formula & symmetry & case & method & remark & result \\
\hline
KLiMn3O6 & C2 & at 12 GPa & PBE+U & - & largest spin moment on one atom 3.753 μB \\
LiBGeO4 & I-4 & - & SevenNet-l3i5+D3(BJ) (machine-learned potential) & - & formation energy -2.14 eV/atom \\
YAlTaNbO8 & P2 & - & PBE0@PBE & - & calculated smallest direct gap 6.223 eV \\
PtNiGeSi & Pmc2_1 & +0.75% shear strain between [001] and [100] & DFT-PBEsol & - & mean distance to the nearest neighbour 2.340 Å; shortest distance from Pt to its first shell of neighbours 2.357 Å; longest distance from Pt to its first shell of neighbours 2.853 Å \\
ordered Sc0.75Al0.25N & P4/mmm & -1.2% uniaxial strain along [110] & DFT-PBEsol & - & volume 10.5 Å³/atom \\
pyrochlore Y2Hf2O7 & Fd-3m & +2% uniaxial strain along [001] & SevenNet-0 (machine-learned potential) & - & volume 13.4 Å³/atom \\
K2TeOF4 & Cmcm & at 1.5 GPa & HSE06@PBE & - & calculated smallest direct gap 6.586 eV \\
HfNbN2 & P4/mmm & - & PET-OMat-S (machine-learned potential) & - & volume 11.4 Å³/atom \\
YScSi2O7 & C2 & +1% uniaxial strain along [100] & PET-MAD-S 1.6 (machine-learned potential) & - & energy relative to the unstrained cell 0.883 meV/atom; uniaxial stress, positive in tension 2.332 GPa \\
Cd2InGaO5 & P6_3/mmc & - & SevenNet-l3i5 (machine-learned potential) & - & shear modulus (Hill average) 29.38 GPa; Young's modulus (Hill average) 81.96 GPa; elastic constant C11 163.7 GPa; elastic constant C12 105.4 GPa; elastic constant C13 105.3 GPa; elastic constant C33 223.1 GPa \\
Pb2TiRuO6 & I4/m & - & DFT-PBE & - & density 8.767 g/cm³; mean distance to the nearest neighbour 2.127 Å; lattice constant a 5.604 Å; lattice constant c 7.953 Å; mean distance from the Pb site to its 12 nearest neighbours 2.807 Å \\
Tl2BiSbTe4 & C2/m & +1.5% uniaxial strain along [100] & DFT-PBE & - & volume 35.5 Å³/atom \\
ordered Si0.5Sn0.5 & P6_3/mmc & - & revPBE & - & volume 23.3 Å³/atom \\
ordered Sn0.25Ge0.75Te & C2/m & -3.6% uniaxial strain along [100] & DFT (LDA) & - & energy relative to the unstrained cell 7.371 meV/atom; uniaxial stress, positive in tension -2.342 GPa \\
Cu4InGa3O8 & P-3m1 & +1% biaxial strain in the (10-10) plane & SevenNet-l3i5 (machine-learned potential) & - & energy relative to the unstrained cell 2.335 meV/atom; mean in-plane stress, positive in tension 3.066 GPa \\
Ba2AlTaO6 & P4/mmm & +2% biaxial strain in the (001) plane & MACE-MPA-0 (machine-learned potential) & - & energy relative to the unstrained cell 8.759 meV/atom; mean in-plane stress, positive in tension 5.108 GPa \\
SrAu5 & P6/mmm & - & DFT-r2SCAN & - & formation energy -0.49 eV/atom \\
GeSnS2Se2 & - & two-dimensional (2D) nanosheet, +2.4% biaxial strain in its plane & DFT-PBEsol & - & mean distance to the nearest neighbour 2.534 Å; height between the outermost atoms 3.128 Å; shortest distance from Ge to its first shell of neighbours 2.500 Å; longest distance from Ge to its first shell of neighbours 2.558 Å \\
SnGeSiN4 & Cm & +1% biaxial strain in the (001) plane & DFT-PBEsol & - & hole mass (harmonic mean over directions) 0.660 m_e; energy relative to the unstrained cell 3.308 meV/atom; mean in-plane stress, positive in tension 5.213 GPa \\
CsCl-type TaRu & - & - & rev-vdW-DF2 & doubtful: it includes the strain energy of another functional's geometry & energy relative to the P4/mmm structure 32.52 meV/atom \\
ordered Sn0.5Si0.5O2 & F-43m & - & rigid-ion Morse (force field) & - & longitudinal speed of sound in a polycrystal 7.048 km/s; transverse speed of sound in a polycrystal 3.004 km/s; elastic Debye temperature 357.9 K \\
CuZn2O3 & Cm & - & SevenNet-0 (machine-learned potential) & - & volume 12.2 Å³/atom \\
α-quartz SiO2 & P3_221 & - & SCAN & doubtful: it includes the strain energy of another functional's geometry & energy relative to the C2221 structure -8.18 meV/atom \\
half-Heusler LuPtBi & - & - & RPBE & doubtful & density of states within about 0.2 eV of the Fermi level 0.096 states/eV per atom \\
ordered Sn0.5Ge0.5Te & Cm & +2.4% shear strain between [001] and [010] & DFT (LDA) & - & energy relative to the unstrained cell 1.989 meV/atom; shear stress 0.936 GPa \\
ScIn4GaN6 & P3m1 & +1% biaxial strain in the (0001) plane & DFT (LDA) & - & lattice constant a 3.488 Å; lattice constant c 16.37 Å; density 6.336 g/cm³; mean distance to the nearest neighbour 2.077 Å; shortest distance from In to its first shell of neighbours 2.128 Å; longest distance from In to its first shell of neighbours 2.175 Å \\
Ba3ZrSn2O9 & P4/mmm & - & vdW-DF2 & - & mean electron effective mass 0.24 m_e \\
InRuF4 & P-43m & - & DFT-PBEsol & - & net magnetic moment 0.58 μB/atom \\
Sn3Si & P-4m2 & - & GFN1-xTB (tight binding) & - & volume 30.6 Å³/atom \\
wurtzite BeTe & P63mc & -3.6% biaxial strain in the (0001) plane & DFT-PBE & - & volume 21.4 Å³/atom \\
cubic CsPbBr3 & Pm-3m & - & revPBE & - & mean electron effective mass 0.23 m_e \\
PtNi2Cu4 & R3m & - & DFT-PBE & - & formation energy -0.01 eV/atom \\